Simulation summary

trigonal Ru3Cr3La4O18 (space group P-3); DFT (r2SCAN); maximum on-site magnetic moment 2.22 μ_B; μ0M 0.00 T; energy of the lowest non-ferromagnetic order relative to the ferromagnetic state -264.8 meV per magnetic atom
ZrTa2ReOs2 (space group P4/mmm), compare: mixture; PBE against the same mixture; formation energy from competing phases (GGA-PBE) 25 meV atom⁻¹